- rhombohedral ordered Hg0.5Cd0.5Se0.5Te0.5 in R3m, No. 160: Stillinger-Weber (force field) (remark: without LO-TO splitting) top zone-centre optical mode 223 cm^-1
- cubic Ti-Fe-Ni-Zn compound TiFeNiZn in F-43m, No. 216: DFT-PBEsol (remark: without LO-TO splitting) top zone-centre optical mode 268 cm^-1